Relaxed structures from a DFT study of these cases:
- tris(acetylacetonato)iridium adsorbed on amorphous Si3N4 with 4.3 NH2 and 4.3 NH per nm²
- the reaction N-H* + Ir(acac)3 → N-Ir(acac)2* + Hacac (Ir(acac)3 = tris(acetylacetonato)iridium) on amorphous Si3N4 with 4.3 NH2 and 4.3 NH per nm²

They can include metastable forms and reference structures, such as a clean host or a free molecule. Learned potentials proposed many of the starting structures, and made any amorphous part.

A slab (C15H77IrN92O6Si62), relaxed in r2SCAN+rVV10 with the first 78 atoms held:
253
Lattice="14.8504 0 0 -0.2059 15.6823 0 0 0 32.5" pbc="T T F"
H 13.02 4.703 6
H 5.492 12.544 6
H 11.577 2.737 6.169
H 2.224 5.796 6.18
H 4.048 10.578 6.169
H 9.546 13.637 6.18
H 4.895 0.087 6.398
H 6.408 2.757 6.418
H 12.217 7.928 6.398
H 13.73 10.598 6.418
H 0.223 4.558 6.589
H 7.545 12.399 6.589
H 4.157 3.87 6.727
H 11.479 11.711 6.727
H 0.017 7.137 6.786
H 7.34 14.978 6.786
Si 12.192 3.86 6.898
Si 4.664 11.701 6.898
H 9.923 7.277 7.009
H 2.395 15.118 7.009
H 13.265 0.943 7.178
H 5.736 8.784 7.178
N 12.342 7.451 7.282
N 4.814 15.292 7.282
H 1.965 1.413 7.474
N 8.97 2.868 7.483
N 0.587 4.529 7.536
Si 2.178 5.07 7.478
H 9.287 9.254 7.474
N 1.441 10.709 7.483
N 7.909 12.37 7.536
Si 9.501 12.911 7.478
N 3.631 4.099 7.553
H 8.647 6.42 7.608
H 5.314 6.986 7.606
N 10.953 11.94 7.553
H 1.118 14.262 7.608
H 12.636 14.827 7.606
Si 7.124 2.7 7.714
N 10.98 4.927 7.706
Si 14.446 10.541 7.714
N 3.452 12.768 7.706
N 5.484 6.014 7.828
N 12.807 13.855 7.828
Si 10.975 6.671 7.867
Si 13.918 7.426 7.882
Si 3.447 14.512 7.867
Si 6.389 15.267 7.882
N 8.33 5.551 8.019
N 0.802 13.392 8.019
N 13.073 3.293 8.276
N 5.545 11.134 8.276
N 2.119 1.667 8.433
Si 9.514 4.366 8.401
N 9.441 9.508 8.433
Si 1.986 12.207 8.401
N 6.909 1.189 8.522
Si 13.011 1.568 8.501
N 14.232 9.03 8.522
Si 5.483 9.41 8.501
Si 4.238 5.205 8.708
Si 11.56 13.046 8.708
Si 14.318 4.451 8.774
Si 6.811 5.541 8.783
N 2.79 6.118 8.84
Si 6.79 12.292 8.774
Si 14.133 13.382 8.783
N 10.112 13.959 8.84
Si 9.845 1.893 8.914
N 6.641 3.792 8.904
Si 2.317 9.734 8.914
N 13.964 11.633 8.904
N 11.346 1.037 8.985
N 3.818 8.878 8.985
N 14.023 6.166 9.137
N 6.495 14.007 9.137
N 10.729 7.092 9.543
N 3.201 14.934 9.543
Si 3.139 1.026 9.628
N 14.388 1.17 9.561
Si 0.963 2.195 9.617
Si 10.463 8.868 9.625
N 6.861 9.011 9.556
Si 8.284 10.037 9.616
N 9.863 3.391 9.787
Si 2.905 7.546 9.838
N 2.323 11.233 9.785
Si 10.223 15.386 9.841
N 9.027 0.709 9.889
N 1.501 8.55 9.893
N 4.623 1.685 9.997
Si 5.542 3.097 10.037
N 0.45 3.792 9.997
N 11.949 9.523 9.994
Si 12.865 10.936 10.038
N 7.759 11.63 10.008
Si 7.382 1.083 10.216
Si 14.706 8.925 10.216
N 4.678 4.536 10.344
N 6.418 6.393 10.312
N 11.999 12.374 10.343
N 13.738 14.228 10.316
N 2.151 1.869 10.809
Si 13.803 6.344 10.824
N 9.476 9.711 10.801
Si 6.274 14.181 10.826
Si 14.511 0.033 10.897
Si 6.986 7.88 10.896
N 6.786 2.481 11.094
Si 11.027 6.26 11.099
N 14.111 10.324 11.094
Si 3.5 14.098 11.103
N 6.358 0.11 11.254
N 12.512 5.324 11.269
N 13.683 7.953 11.253
N 4.987 13.167 11.293
Si 10.191 3.417 11.447
Si 2.652 11.255 11.441
Si 5.721 5.377 11.506
N 3.525 7.368 11.455
Si 13.039 13.211 11.51
N 10.831 15.214 11.466
Si 4.931 1.017 11.612
Si 0.709 4.343 11.621
N 0.397 5.976 11.594
N 8.432 7.311 11.604
Si 12.253 8.855 11.611
Si 8.018 12.181 11.635
N 7.718 13.819 11.599
N 0.897 15.151 11.614
N 11.715 2.664 11.835
N 9.959 5.095 11.76
N 4.179 10.498 11.792
N 2.427 12.934 11.758
N 11.08 7.672 12.139
N 3.548 15.515 12.138
N 2.312 4.333 12.245
N 9.629 12.172 12.239
N 13.689 0.745 12.268
Si 11.937 0.947 12.279
Si 2.694 2.666 12.265
N 6.17 8.596 12.265
Si 4.417 8.793 12.272
Si 10.018 10.509 12.25
Si 12.743 3.984 12.399
N 7.168 4.761 12.362
Si 8.523 5.79 12.416
Si 5.192 11.793 12.412
N 14.484 12.596 12.374
Si 0.99 13.624 12.42
N 9.088 2.645 12.503
Si 7.456 3.081 12.526
Si 3.109 5.931 12.542
H 0.543 6.465 12.472
N 1.557 10.5 12.518
Si -0.081 10.911 12.539
H 7.861 14.301 12.482
N 4.341 2.332 12.59
N 14.404 3.464 12.581
N 11.666 10.179 12.578
N 6.864 11.321 12.618
Si 10.416 13.767 12.552
Si 2.143 0.117 12.836
Si 9.468 7.963 12.828
N 4.76 5.663 12.898
N 12.073 13.503 12.898
Si 14.696 1.882 13.223
H 9.502 2.075 13.233
H 1.969 9.9 13.225
N 1.622 1.701 13.318
N 8.951 9.544 13.301
Si 7.169 9.728 13.255
H 4.82 2.62 13.436
H 12.131 10.456 13.436
H 5.097 5.192 13.725
H 12.421 13.034 13.721
N 2.14 6.506 13.827
N 11.338 0.927 13.916
N 8.995 6.647 13.871
N 3.803 8.815 13.901
N 9.445 14.31 13.853
N 1.47 14.479 13.876
N 6.774 2.54 14.034
N 12.318 4.577 13.959
N 14.068 10.344 14.031
N 4.642 12.148 14.005
H 11.402 4.986 14.071
H 3.76 12.635 14.086
H 2.254 7.443 14.187
H 14.151 9.35 14.212
H 9.499 15.251 14.21
H 7.012 1.587 14.289
H 4.159 9.666 14.337
H 5.097 14.945 14.262
H 11.579 0.079 14.418
H 11.77 1.693 14.426
H 1.67 5.861 14.44
H 4.155 8.045 14.46
H 9.009 13.65 14.484
H 9.566 6.27 14.614
H 2.039 14.09 14.613
H 12.567 3.999 14.75
H 5.302 12.498 14.689
N 14.053 1.815 14.833
H 7.041 3.141 14.805
N 6.555 9.598 14.849
H 14.414 10.841 14.842
H 10.811 12.1 15.073
H 5.076 0.768 15.176
H 13.929 0.866 15.167
H 10.118 10.488 15.157
H 6.663 8.676 15.253
C 4.976 15.371 15.262
H 14.652 2.293 15.497
H 6.878 10.287 15.521
C 10.639 11.254 15.742
H 4.051 14.951 15.665
H 11.59 10.859 16.092
C 6.112 14.97 16.15
O 6.212 13.706 16.337
H 6.948 1.284 16.41
O 8.709 12.333 16.493
H 4.54 9.673 16.605
C 7.167 0.262 16.683
C 9.751 11.685 16.864
H 10.034 1.199 17.117
C 8.275 0.08 17.524
H 8.676 2.196 17.646
O 6.402 11.254 17.554
C 4.659 9.71 17.69
C 9.18 1.244 17.801
Ir 7.357 12.992 17.828
H 5.355 8.913 17.96
C 5.249 11.035 18.062
O 8.418 14.675 18.089
H 3.701 9.536 18.175
C 10.094 11.339 18.176
H 11.014 10.784 18.291
H 9.565 1.182 18.818
C 4.535 11.905 18.894
O 6.011 13.776 19.086
H 3.571 11.55 19.231
C 9.391 11.618 19.35
O 8.292 12.261 19.437
C 4.923 13.167 19.358
H 3.815 14.916 19.853
C 4.015 13.93 20.277
H 3.075 13.413 20.452
H 10.866 10.612 20.566
C 9.926 11.148 20.671
H 9.19 10.499 21.149
H 4.522 14.089 21.231
H 10.069 12.008 21.327
